crystal, symmetry, functional, result
CaTi2O5, Pbam, DFT (r2SCAN), electron band mass 2.40 m0
Rb1 S2 Yb1, "R3̄m, #166", r²SCAN+rVV10, C_abs/V of a small sphere in water (400–700 nm) 2.7 μm²/μm³; C_abs/V of a small sphere in water (700–1350 nm) 3.7 μm²/μm³
O4 Sb1 Sn1, "I4₁md, #109", DFT (r2SCAN), minimum Sb–O interatomic distance 2.09 Å; minimum Sn–O interatomic distance 2.09 Å
Cr2 Ni1 Te4, "Fd3̄m, #227", DFT (r2SCAN), Ni atomic magnetic moment μ(Ni) -0.68 μB; Cr atomic magnetic moment μ(Cr) 3.11 μB; Te atomic magnetic moment μ(Te) -0.14 μB